Relaxed structures from a DFT study of Al on Si's site next to N on O's site in ZrSiO4 (I41/amd)

They can include metastable forms and reference structures, such as a clean host or a free molecule. Learned potentials proposed many of the starting structures, and made any amorphous part.

A periodic cell (AlNO119Si29Zr30, charge +3, net moment 1 μB), relaxed in HSE06:
180
Lattice="-9.9233 3.3078 -8.9489 3.3078 9.9233 8.9489 9.9233 -3.3078 -8.9489" pbc="T T T"
O 0.007 1.217 -15.973
O 1.191 3.333 -14.48
O 1.222 -0.005 -13.844
Zr 3.321 0.011 -13.44
Si -0.026 3.215 -13.445
O 3.294 2.096 -13.026
O -0.286 4.508 -12.413
O 0.032 2.083 -12.305
N -4.062 2.449 -12.065
Si 3.308 3.308 -11.947
O 2.093 -0.005 -11.517
O 4.52 0.01 -11.522
O 2.107 6.615 -11.516
O -4.497 2.956 -11.135
O 2.085 3.34 -10.878
O 4.523 3.305 -10.881
O -2.005 3.415 -10.688
Si 3.309 0.004 -10.446
Zr -6.816 3.316 -10.441
Si 3.324 6.62 -10.431
Zr 0.067 3.215 -10.311
O 0.049 5.393 -10.062
O 6.604 -1.182 -10.018
O -0.002 1.173 -9.989
O 6.609 1.253 -10.033
O 3.295 1.222 -9.375
O -3.295 1.255 -9.378
O -3.445 5.346 -9.393
O 3.313 5.403 -9.368
O 3.295 7.838 -9.365
Si 6.606 0.043 -8.967
Zr 3.342 3.31 -8.963
Si -0.001 6.593 -8.965
Zr -3.185 3.303 -8.858
Zr 3.254 9.924 -8.902
O -5.38 3.308 -8.651
O 5.404 3.377 -8.578
O -7.837 3.318 -8.529
O 1.256 3.265 -8.496
O -1.153 3.263 -8.431
O 1.208 -0.037 -7.862
O 5.394 0.039 -7.885
O 7.815 0.043 -7.879
O -1.226 6.549 -7.902
O 1.205 6.612 -7.881
O 5.405 6.647 -7.893
Zr 3.284 -0.001 -7.465
Si -6.56 3.325 -7.511
Si 6.619 3.397 -7.522
Zr 3.31 6.611 -7.46
Si 0.073 3.269 -7.386
Zr -3.314 6.625 -7.446
O -3.289 2.094 -7.022
O 3.327 2.085 -7.048
O -3.273 4.518 -7.032
O 3.291 4.52 -7.046
O 3.289 8.709 -7.037
O 6.594 2.171 -6.467
O -6.565 4.534 -6.425
O 0.054 4.501 -6.352
O 6.596 4.58 -6.413
O -0.015 8.714 -6.374
O 0.049 2.058 -6.33
O 6.595 -2.059 -6.214
Zr 6.598 0.135 -6.061
Si 3.278 3.301 -5.982
Zr -6.608 6.614 -5.973
Zr 0.009 6.568 -5.994
Zr 6.617 6.673 -5.984
Si 3.309 9.918 -5.958
Si -3.291 3.309 -5.943
O -4.512 6.623 -5.561
O -2.08 6.622 -5.563
O 2.091 6.615 -5.555
O 4.528 6.614 -5.555
O 8.643 -0.143 -5.517
O 2.097 0.027 -5.549
O 4.555 -0.026 -5.515
O -4.514 3.321 -4.889
O -2.078 3.305 -4.878
O 2.09 3.279 -4.878
O 4.502 3.307 -4.919
O 8.684 3.347 -4.859
O -2.084 9.927 -4.879
O 2.091 9.921 -4.881
Zr 6.531 3.383 -4.59
Si 3.304 0.001 -4.477
Si -3.295 6.621 -4.489
Si 3.309 6.608 -4.484
Zr 0.01 9.746 -4.465
Zr -0.002 3.28 -4.437
O 6.695 1.221 -4.202
O 0.007 5.37 -4.058
O -6.621 7.833 -4.067
O 0.007 7.78 -4.06
O 6.613 7.836 -4.068
O -0.042 1.194 -4.024
O 6.651 5.394 -4.035
O -3.324 1.233 -3.383
O 3.342 1.194 -3.368
O -3.297 5.412 -3.415
O 3.309 5.39 -3.412
O 9.894 5.428 -3.386
O -3.289 7.839 -3.416
O 3.302 7.821 -3.406
Al 7.901 1.261 -2.991
Zr -3.311 3.328 -2.983
Zr 3.281 3.316 -2.984
Zr 10.031 3.43 -2.979
Si 0.01 6.56 -2.972
Si 6.616 6.63 -2.981
Zr -3.334 9.92 -2.992
Zr 3.335 9.889 -2.979
O 5.397 3.331 -2.609
O -5.4 9.926 -2.569
O -1.185 10 -2.591
O 1.208 9.966 -2.602
O 7.81 3.006 -2.522
O -1.222 3.311 -2.544
O 1.209 3.284 -2.546
O 1.129 0 -1.884
O -1.207 6.608 -1.915
O 1.223 6.597 -1.908
O 5.4 6.617 -1.912
O 7.824 6.631 -1.893
Si -0.01 3.304 -1.474
Si 6.532 3.282 -1.472
Zr -3.3 6.64 -1.527
Zr 3.311 6.598 -1.494
Si 0.025 9.951 -1.486
Zr 9.889 6.668 -1.442
O 3.306 2.084 -1.075
O 3.304 4.509 -1.082
O 9.893 4.528 -1.073
O -3.29 8.743 -1.102
O 3.288 8.683 -1.075
O -3.302 11.166 -1.094
O -0.018 2.091 -0.396
O 0.005 4.522 -0.402
O 6.66 4.505 -0.445
O 0.013 8.727 -0.433
O 6.614 8.716 -0.414
Si 3.302 3.303 0.002
Zr 0.008 6.619 0
Zr 6.606 6.634 0.005
Si -3.3 9.95 -0.014
Si 3.297 9.872 0.024
O 2.088 6.605 0.424
O 4.523 6.604 0.417
O -2.082 6.681 0.384
O 8.697 6.691 0.474
O 11.109 6.696 0.486
O 2.089 3.302 1.08
O 4.525 3.329 1.066
O -2.083 9.944 1.057
O 2.084 9.903 1.096
Zr 0.004 3.304 1.482
Si 3.307 6.606 1.49
Zr -0.004 9.912 1.508
Si 9.898 6.69 1.57
O -0.054 5.387 1.94
O 6.632 5.402 1.9
O -0.005 7.824 1.916
O 6.608 7.837 1.919
O -3.259 12.041 2.527
O 3.303 5.393 2.566
O 3.311 7.814 2.575
Si -0.03 6.615 2.998
Si 6.628 6.615 2.981
Zr 3.299 9.901 3.006
O -1.222 9.939 3.399
O 1.204 9.922 3.419
O 1.194 6.604 4.077
O 5.408 6.599 4.052
Zr 3.329 6.602 4.454
Si -0.017 9.957 4.482
O 3.273 8.689 4.91
O 6.531 8.711 5.55
Si 3.222 9.902 5.98
O 2.03 9.9 7.074

A periodic cell (AlNO119Si29Zr30, charge +3, net moment 1 μB), relaxed in DD-r2SCAN (25.7% exact exchange):
180
Lattice="-9.8774 3.2925 -8.9279 3.2925 9.8774 8.9279 9.8774 -3.2925 -8.9279" pbc="T T T"
O 0.01 1.213 -15.931
O 1.188 3.322 -14.441
O 1.219 -0.004 -13.816
Zr 3.307 0.011 -13.408
Si -0.022 3.203 -13.412
O 3.279 2.086 -12.99
O -0.287 4.489 -12.386
O 0.038 2.074 -12.28
N -4.047 2.432 -12.032
Si 3.295 3.294 -11.92
O 2.083 -0.005 -11.485
O 4.502 0.011 -11.49
O 2.097 6.584 -11.484
O -4.477 2.942 -11.107
O 2.076 3.327 -10.858
O 4.505 3.29 -10.86
O -1.997 3.394 -10.671
Si 3.295 0.004 -10.421
Zr -6.778 3.301 -10.417
Si 3.309 6.589 -10.407
Zr 0.069 3.2 -10.288
O 6.575 -1.178 -9.99
O 0 1.167 -9.962
O 6.58 1.249 -10.003
O 0.049 5.366 -10.033
O -3.282 1.248 -9.361
O 3.281 1.218 -9.359
O -3.431 5.322 -9.38
O 3.299 5.378 -9.351
O 3.281 7.804 -9.349
Si 6.577 0.042 -8.946
Zr 3.328 3.296 -8.942
Si 0 6.563 -8.945
Zr 3.242 9.878 -8.883
Zr -3.174 3.287 -8.843
O -5.352 3.292 -8.626
O 5.38 3.361 -8.552
O 1.252 3.25 -8.472
O -7.799 3.303 -8.507
O -1.149 3.25 -8.41
O 5.369 0.038 -7.871
O 7.782 0.041 -7.865
O -1.221 6.518 -7.889
O 1.202 6.584 -7.869
O 5.379 6.618 -7.881
O 1.204 -0.038 -7.849
Si -6.529 3.311 -7.493
Si 6.59 3.381 -7.504
Zr 3.27 -0.001 -7.449
Si 0.071 3.255 -7.371
Zr -3.298 6.594 -7.43
Zr 3.296 6.582 -7.443
O -3.275 2.084 -7.002
O 3.313 2.074 -7.027
O -3.259 4.499 -7.013
O 3.275 4.5 -7.025
O 3.275 8.668 -7.015
O 6.566 2.16 -6.455
O -6.533 4.515 -6.416
O 6.566 4.56 -6.403
O -0.014 8.675 -6.363
O 0.048 2.049 -6.322
O 0.055 4.482 -6.344
O 6.566 -2.047 -6.208
Zr 6.568 0.133 -6.045
Si 3.262 3.286 -5.968
Zr 0.009 6.54 -5.98
Zr -6.576 6.585 -5.959
Zr 6.587 6.643 -5.97
Si -3.276 3.294 -5.932
Si 3.295 9.873 -5.944
O 8.604 -0.144 -5.495
O 2.087 0.029 -5.531
O 4.535 -0.029 -5.496
O -4.492 6.592 -5.543
O -2.068 6.592 -5.546
O 2.081 6.585 -5.538
O 4.51 6.583 -5.537
O -4.493 3.306 -4.883
O -2.067 3.291 -4.874
O 2.079 3.263 -4.872
O 4.481 3.293 -4.912
O 8.643 3.331 -4.853
O -2.072 9.885 -4.873
O 2.081 9.878 -4.875
Zr 6.501 3.368 -4.578
Si 3.288 0.001 -4.467
Si -3.279 6.59 -4.479
Si 3.295 6.578 -4.474
Zr 0.011 9.707 -4.454
Zr -0.002 3.265 -4.429
O 6.66 1.215 -4.186
O -6.587 7.799 -4.052
O 6.583 7.802 -4.054
O -0.041 1.19 -4.011
O 0.008 5.346 -4.045
O 6.624 5.369 -4.021
O 0.008 7.748 -4.045
O -3.307 1.228 -3.38
O 3.33 1.19 -3.366
O -3.281 5.386 -3.413
O 3.294 5.365 -3.41
O 9.849 5.403 -3.383
O -3.273 7.804 -3.414
O 3.287 7.786 -3.404
Al 7.862 1.253 -2.984
Zr -3.295 3.313 -2.976
Zr 3.267 3.301 -2.979
Zr 9.983 3.412 -2.973
Si 0.011 6.531 -2.967
Si 6.587 6.601 -2.975
Zr 3.32 9.844 -2.971
Zr -3.317 9.873 -2.985
O 5.373 3.322 -2.6
O -5.373 9.881 -2.558
O 1.203 9.924 -2.591
O -1.181 9.951 -2.579
O 7.776 2.989 -2.513
O -1.217 3.296 -2.535
O 1.205 3.269 -2.536
O 1.129 0.001 -1.885
O -1.201 6.577 -1.916
O 1.219 6.566 -1.909
O 5.375 6.586 -1.913
O 7.79 6.603 -1.894
Si -0.009 3.289 -1.471
Si 6.504 3.27 -1.471
Zr -3.283 6.609 -1.523
Zr 3.297 6.567 -1.491
Si 0.025 9.903 -1.482
Zr 9.845 6.637 -1.439
O 3.295 2.074 -1.068
O 3.29 4.489 -1.076
O 9.846 4.506 -1.067
O 3.272 8.641 -1.068
O -3.275 8.701 -1.094
O -3.283 11.116 -1.086
O 6.633 4.487 -0.451
O -0.017 2.079 -0.402
O 0.005 4.502 -0.407
O 0.016 8.684 -0.438
O 6.585 8.675 -0.419
Si 3.289 3.289 0.001
Zr 0.008 6.588 -0.001
Zr 6.577 6.603 0.005
Si 3.283 9.826 0.023
Si -3.283 9.904 -0.014
O 2.078 6.573 0.428
O 4.504 6.573 0.421
O -2.07 6.651 0.388
O 8.657 6.66 0.477
O 11.061 6.664 0.49
O -2.071 9.896 1.05
O 2.079 3.286 1.071
O 4.507 3.316 1.058
O 2.074 9.858 1.087
Zr 0.005 3.288 1.478
Si 3.292 6.575 1.486
Zr -0.003 9.866 1.504
Si 9.854 6.659 1.565
O -0.055 5.36 1.941
O 6.604 5.377 1.901
O -0.003 7.789 1.917
O 6.578 7.802 1.919
O -3.243 11.985 2.516
O 3.289 5.367 2.555
O 3.295 7.78 2.564
Si -0.03 6.584 2.991
Si 6.598 6.585 2.974
Zr 3.284 9.856 2.999
O -1.217 9.893 3.396
O 1.2 9.876 3.415
O 5.384 6.569 4.037
O 1.19 6.571 4.064
Zr 3.314 6.572 4.443
Si -0.016 9.911 4.471
O 3.259 8.648 4.903
O 6.504 8.67 5.532
Si 3.21 9.857 5.966
O 2.023 9.853 7.052

A periodic cell (AlNO119Si29Zr30, charge +3, net moment 1 μB), relaxed in r2SCAN:
180
Lattice="-9.9343 3.3114 -8.9818 3.3114 9.9343 8.9818 9.9343 -3.3114 -8.9818" pbc="T T T"
O 0.012 1.221 -16.029
O 1.196 3.342 -14.529
O 1.228 -0.005 -13.9
Zr 3.326 0.011 -13.489
Si -0.023 3.22 -13.493
O 3.299 2.097 -13.068
O -0.29 4.513 -12.46
O 0.041 2.083 -12.354
N -4.074 2.416 -12.103
Si 3.314 3.313 -11.991
O 2.095 -0.005 -11.554
O 4.529 0.01 -11.56
O 2.107 6.622 -11.555
O -4.507 2.942 -11.164
O 2.088 3.346 -10.923
O 4.532 3.31 -10.925
O -2.01 3.406 -10.736
Si 3.315 0.004 -10.484
Zr -6.81 3.32 -10.482
Si 3.327 6.627 -10.47
Zr 0.068 3.22 -10.35
O 6.614 -1.185 -10.051
O 6.618 1.257 -10.064
O 0.051 5.396 -10.093
O -0.001 1.176 -10.021
O 3.301 1.226 -9.415
O -3.295 1.254 -9.413
O -3.453 5.351 -9.437
O 3.316 5.408 -9.407
O 3.3 7.85 -9.406
Si 6.615 0.043 -8.999
Zr 3.346 3.315 -8.996
Si 0 6.602 -8.998
Zr -3.196 3.305 -8.901
Zr 3.263 9.936 -8.938
O -5.382 3.31 -8.675
O -7.845 3.322 -8.559
O 5.41 3.38 -8.604
O -1.159 3.273 -8.461
O 1.259 3.269 -8.523
O 1.212 -0.037 -7.896
O 5.399 0.038 -7.918
O 7.828 0.041 -7.911
O -1.229 6.557 -7.936
O 1.21 6.624 -7.915
O 5.409 6.654 -7.928
Zr 3.289 -0.001 -7.493
Si -6.567 3.329 -7.538
Si 6.628 3.398 -7.548
Zr -3.316 6.632 -7.475
Zr 3.314 6.62 -7.488
Si 0.07 3.276 -7.416
O 3.332 2.085 -7.07
O -3.28 4.527 -7.056
O 3.293 4.528 -7.068
O 3.295 8.718 -7.059
O -3.294 2.095 -7.045
O 6.604 2.17 -6.492
O -6.572 4.541 -6.453
O 0.046 2.061 -6.36
O 0.056 4.51 -6.381
O 6.604 4.586 -6.44
O -0.013 8.725 -6.4
O 6.604 -2.058 -6.248
Zr 6.605 0.13 -6.078
Si -3.295 3.314 -5.969
Si 3.281 3.305 -6.005
Zr -6.614 6.622 -5.995
Zr 0.009 6.58 -6.016
Zr 6.625 6.681 -6.006
Si 3.315 9.931 -5.981
O 2.098 0.031 -5.565
O -4.519 6.631 -5.577
O -2.079 6.629 -5.579
O 2.092 6.625 -5.571
O 4.537 6.621 -5.571
O 8.653 -0.148 -5.53
O 4.56 -0.032 -5.532
O -4.52 3.325 -4.912
O -2.078 3.312 -4.903
O 2.091 3.282 -4.901
O 4.508 3.312 -4.943
O 8.691 3.351 -4.884
O -2.084 9.943 -4.899
O 2.093 9.937 -4.904
Zr 6.539 3.387 -4.604
Si 3.308 0.001 -4.494
Zr -0.002 3.286 -4.456
Si -3.298 6.629 -4.505
Si 3.314 6.616 -4.501
Zr 0.012 9.772 -4.481
O 6.69 1.213 -4.21
O 0.009 5.38 -4.07
O -6.625 7.845 -4.078
O 0.005 7.799 -4.069
O 6.621 7.847 -4.079
O -0.04 1.2 -4.036
O 6.662 5.399 -4.045
O -3.325 1.237 -3.4
O 3.354 1.198 -3.386
O -3.301 5.416 -3.432
O 3.313 5.395 -3.43
O 9.904 5.433 -3.403
O 3.308 7.833 -3.424
O -3.291 7.851 -3.434
Al 7.904 1.254 -3.003
Zr -3.313 3.333 -2.995
Zr 3.286 3.32 -2.997
Zr 10.039 3.431 -2.991
Si 0.011 6.573 -2.985
Si 6.625 6.638 -2.993
Zr -3.341 9.931 -3.004
Zr 3.342 9.901 -2.99
O -1.224 3.317 -2.552
O 1.213 3.289 -2.552
O 5.402 3.344 -2.617
O -5.405 9.936 -2.575
O -1.188 10.019 -2.592
O 1.213 9.98 -2.607
O 7.819 3.003 -2.532
O 1.139 0.002 -1.896
O -1.209 6.617 -1.927
O 1.227 6.607 -1.921
O 5.405 6.624 -1.924
O 7.837 6.642 -1.905
Si -0.009 3.309 -1.48
Si 6.541 3.288 -1.48
Zr -3.303 6.647 -1.532
Zr 3.316 6.605 -1.5
Si 0.03 9.963 -1.49
Zr 9.903 6.675 -1.448
O 3.316 2.086 -1.076
O 3.307 4.518 -1.082
O 9.901 4.534 -1.074
O 3.293 8.69 -1.075
O -3.291 8.751 -1.102
O -3.303 11.179 -1.095
O 6.674 4.514 -0.454
O -0.017 2.092 -0.404
O 0.005 4.53 -0.409
O 0.014 8.733 -0.443
O 6.623 8.724 -0.42
Si 3.307 3.308 0.001
Zr 0.009 6.626 -0.001
Zr 6.615 6.64 0.004
Si 3.302 9.883 0.024
Si -3.301 9.96 -0.014
O 2.089 6.613 0.43
O 4.532 6.611 0.423
O -2.081 6.688 0.39
O 8.707 6.698 0.478
O 11.126 6.702 0.491
O 2.09 3.305 1.078
O 4.533 3.336 1.065
O 2.085 9.913 1.095
O -2.082 9.954 1.057
Zr 0.004 3.308 1.488
Si 3.311 6.614 1.495
Zr -0.002 9.924 1.514
Si 9.912 6.697 1.573
O 6.643 5.406 1.912
O -0.003 7.835 1.927
O 6.615 7.848 1.93
O -0.055 5.391 1.951
O -3.263 12.052 2.532
O 3.306 5.398 2.57
O 3.314 7.826 2.58
Si -0.03 6.622 3.008
Si 6.637 6.622 2.992
Zr 3.304 9.913 3.017
O 1.209 9.932 3.436
O -1.224 9.95 3.416
O 1.197 6.609 4.088
O 5.412 6.604 4.061
Zr 3.332 6.61 4.469
Si -0.016 9.968 4.498
O 3.28 8.697 4.932
O 6.532 8.718 5.564
Si 3.232 9.915 6.001
O 2.035 9.911 7.094
